Simulation summary

The band of the symmetric Hf-O stretch of O bonded to two Hf (mixed with the symmetric Hf-O stretch of OH bonded to two Hf; one mode per cell) at the reacting site after the step Hf-O-H* + HfCl4 → Hf-O-HfCl3* + HCl (earlier: HfCl4 binds at O-H and loses Cl as HCl, then H2O replaces the grafted group's Cl with OH, releasing HCl (three times)) on α-cristobalite SiO2(101) surface with 4.9 single silanol groups per nm² (1.6 nm² per periodic cell) was studied in r2SCAN+rVV10 (remark: such values missed their lab check in r2SCAN+rVV10; the product may have lower forms; less sure, as it couples to atoms that were held), where its ω_harm equals 629 cm-1.

La on Hf's site next to Si on Hf's site in monoclinic HfO2 (space group P21/c) (charge -1, C1 symmetry, local vibrational mode: the 2nd highest of 3) was studied in r2SCAN (remark: its lab check passed, but had no case like this; the structure may be metastable in r2SCAN), where its harmonic vibrational wavenumber equals 884 cm-1, its wavenumber ν̃ in the harmonic approximation (Si-30 replacing Si-28 on the defect's Si site) equals 876 cm-1 and its ¹⁸O-labelled mode wavenumber in the harmonic approximation (label replacing one ¹⁶O at 1.66 Å from the Si of the defect) equals 866 cm-1.

Within r2SCAN+rVV10, the band of the Sn-B stretch of BH2 bonded to Si and Sn (one mode per cell) at the reacting site after the step BH3(g) → BH2* + H* (at the two atoms of one dimer (bare Si and bare Sn)) on bare Si(001)-2×1 (2.4 nm² per periodic cell) (remark: the product may have lower forms) is found to have an ω_harm of 454 cm-1.

A pair made of Al replacing Zn and Cu replacing Zn in wurtzite zinc oxide (charge 0, C1 symmetry, local vibrational mode: the 3rd highest of 7) was studied in PBEsol at r2SCAN's lattice (remark: its lab check passed, but had no case like this; the structure may be metastable in r2SCAN), where its harmonic vibrational wavenumber equals 648 cm-1.

A pair made of Al on a lattice site and N on a lattice site in germanium-I (at the measured lattice, charge 0, C3v symmetry, local vibrational mode: the 2nd highest of 4, 2-fold degenerate) was studied in RPBE, where its vibrational wavenumber in the harmonic approximation using a cell with 64 sites and a single k point equals 391 cm-1.

Within PBEsol, the band of the O-H stretch of hydrogen-bonded OH bonded to two Al (the lower in wavenumber of 2 such; one mode per cell) at the reacting site after the step O-H* + MoOCl4 → O-MoOCl3* + HCl on (0001)-oriented α-Al2O3 with a hydroxylated surface (15.3 bridging OH sites/nm²) (1.4 nm² per periodic cell) (remark: such values missed their lab check in r2SCAN+rVV10; the product may have lower forms) is found to have an ω_harm of 3379 cm-1.

Within rev-vdW-DF2, the band of the symmetric C-H stretch of CH3 bonded to N (one mode per cell) at the reacting site after the step SiMe3(NMe2) → SiMe3* + NMe2* on (2×2)-O/Ru(0001), 0.25 ML in hcp hollow sites (1.0 nm² per periodic cell) (remark: such values missed their lab check in r2SCAN+rVV10; the product may have lower forms) is found to have an ω_harm of 2886 cm-1.

The band of the skeletal bend at CH bonded to two C and Ir (mixed with the antisymmetric Ir-C stretch of CH bonded to two C and Ir; the 3rd highest in wavenumber of 4 such; one mode per cell) at the reacting site after the step RuCp2 → Ru(C5H5)* + C5H5* on bare (111)-oriented Ir (1.0 nm² per periodic cell) was studied in r2SCAN+rVV10 (remark: such values missed their lab check in r2SCAN+rVV10; the product may have lower forms), where its ω_harm equals 605 cm-1 and its harmonic wavenumber with deuterium substituted for hydrogen equals 532 cm-1.

The band of the rock of CH3 bonded to Si (the higher in wavenumber of 2 such; 2 modes per cell) at the reacting site after the step N-H* + SiMe3(NMe2) → N-SiMe2(NMe2)* + CH4 on β-Si3N4(0001) with 6.0 NH2 and 6.0 NH per nm² (1.5 nm² cell) was studied in r2SCAN+rVV10 (remark: such values missed their lab check in r2SCAN+rVV10; the product may have lower forms), where its intensity-weighted band centre (harmonic) equals 850 cm-1 and its harmonic wavenumber with deuterium substituted for hydrogen equals 753 cm-1.

A pair made of In replacing Ga and Mg replacing Ga in hexagonal gallium nitride (charge -1, Cs symmetry, local vibrational mode: the 3rd highest of 3, in a phonon gap) was studied in r2SCAN (remark: its lab check passed, but had no case like this), where its harmonic vibrational wavenumber equals 365 cm-1 and its harmonic mode frequency ω (defect Mg as ²⁶Mg instead of ²⁴Mg) equals 360 cm-1.

Within PBEsol, the band of the Al-Cl stretch of Cl bonded to Al (one mode per cell) at the reacting site before the step O-H* + O-AlCl2* → (O)2AlCl* + HCl (earlier: AlCl3 monomer binds at O-H and loses Cl as HCl) on amorphous InGaZnO4 surface carrying 6.9 × 10¹⁴ OH/cm² (1.2 nm² per periodic cell) (remark: such values missed their lab check in r2SCAN+rVV10; one small patch, and a learned potential made the glass; other bonds also changed, which the equation doesn't show) is found to have an ω_harm of 525 cm-1.

The band of the C-O stretch of CO bonded to W (2 modes per cell) at the reacting site after the step W(CO)6 → W(CO)5* + CO* on bare (110)-oriented Mo (1.1 nm² per periodic cell) was studied in PBEsol (remark: such values missed their lab check in r2SCAN+rVV10; the product may have lower forms), where its intensity-weighted band centre (harmonic) equals 2048 cm-1.